Calculated properties

With DFT (r2SCAN), we obtain for SrYRh2In4 intermetallic (Amm2, no. 38) a shear modulus of 28.6 GPa, a Young's modulus of 76.6 GPa, a Poisson ratio of 0.34, a density of 7.72 g/cm³, a hydrostatic bulk modulus of 77.3 GPa and a universal anisotropy index of 1.8.
With r2SCAN+rVV10, we obtain for Sr2NiGe (strontium nickel germanide) (R3m, no. 160) a shear modulus of 10.4 GPa, a Young's modulus of 27.6 GPa, a Poisson ratio of 0.33, a density of 4.10 g/cm³, a hydrostatic bulk modulus of 25.1 GPa and a universal anisotropy index of 4.9.